Cl transfer to the surface (WOCl4* → WOCl3* + Cl*) on the Si-terminated (112) slab of tetragonal WSi2 with a preadsorbed O layer of 12.1 atoms nm⁻², supercell area of 1.24 nm² / rev-vdW-DF2 (remark: the barrier may be far too high, as the path may not begin at the reactant's lowest pose; the surface itself rearranges; the layer rearranges into a higher form than its reference, and a lower one may exist; may include a further rebuilding of the surface; a lower path, on which other bonds change too, may exist) / length of the breaking W-Cl bond in the transition state 2.62 Å / TS imaginary mode frequency with a frozen slab (absolute value) 52 1/cm / Bader charge on the adsorbate in the transition state (net) -1.45 e / ZPE correction to the forward barrier 0.00 eV